Calculated properties

formula & case & theory & remark & result \\
\hline
Mn in place of Al at the RuAl(110) / TiN(111) (N-terminated) coincidence interface & areal solute density 1/1.64 nm⁻², commensurate 13:21 surface cells, θ = 11.3°, ε(TiN) = 1.7%, -1.2% & DFT (r2SCAN) & not checked against measurements; an idealized interface, with no sites tried inside the TiN; the host has moments that may be an artifact & segregation energy at the TiN fracture surface relative to substitutional solute in bulk RuAl (negative if favourable) 0.49 eV \\
RuAl(110)/O-terminated α-quartz SiO₂(0001) coincidence interface with Mg substituted on Al sites & areal solute density 1/1.26 nm⁻², commensurate 10:6 surface cells, θ = 0°, ε(SiO₂) = 1.1%, -1% & DFT (r2SCAN) & not checked against measurements; an idealized interface, with no sites tried inside the SiO2; the partner has distorted; may not be fully relaxed; the host has moments that may be an artifact; the interface was relaxed in a higher electronic state; the conductor would break within itself first; the fracture surfaces are metastable; the bare oxygen-rich face may have a lower form & bulk-to-free-surface segregation energy of a substitutional solute, bulk RuAl to RuAl fracture surface (negative ⇒ segregation favoured) -2.12 eV \\